Calculated properties

When a surface Hf atom (bonded to 6 O, and to Cl of the adsorbate; 3.1 Å below the adsorbate-free surface's top heavy atom) beside intact adsorbed GeCl4 on a-HfO2 (6.7 OH/nm²) (at a coverage of 0.84/nm²) is calculated with r²SCAN+rVV10 (remark: one small patch, and a learned potential made the glass; at best metastable, as a reacted form is lower), the shortest bond length Hf-O is 2.05 Å, the longest bond length Hf-O is 2.21 Å and the bond length Hf-Cl (to the adsorbate) is 2.71 Å.